DFT results

At the r2SCAN level, V5IrBe2 [P-4m2] shows a ΔE_f of -0.28 eV per atom.

According to r2SCAN, Ba2Bi [I4/mmm, #139] has an abs(ΔV)/number of F atoms inserted of 11.9 Å3.

At the r2SCAN+rVV10 level, O8PbSrU2 [R-3m, #166] shows a density ρ of 9.04 g/cm³, a ΔE vs. competing phases of 1 meV atom⁻¹ and an energy of cohesion of 6.42 eV per atom.

According to PBE, Co3Si [P63/mmc, #194] has a mean atomic volume of 10.5 A^3/atom.

According to r2SCAN, LiTlO2 [P3m1] has a ΔE_f of -1.25 eV per atom.

At the r2SCAN+rVV10 level, CsRbKSb [F-43m] shows a ΔE_f of -0.58 eV per atom.

According to r2SCAN+U+rVV10, V2O3 [C2/c] has a net magnetization of 0.00 μ_B/atom.

According to r2SCAN, Co4Si2SnTi3 [P3m1, #156] has a net magnetization of 0.00 μ_B/atom.

At the r2SCAN level, Cd6NaSr2 [I41/amd, #141] shows a net magnetization of 0.00 μ_B/atom.

According to HSE06, Cs3F4S2Sb [Pc, #7] has a calculated direct gap E_g^dir of 2.58 eV.

At the r2SCAN level, Ba4Pb3Sb4Zn4 [P-42m, #111] shows a net magnetization of 0.00 μ_B/atom.

At the HSE06+D3 level, CuF14Na2V2 [C2, #5] shows a net magnetization of 0.00 μ_B/atom.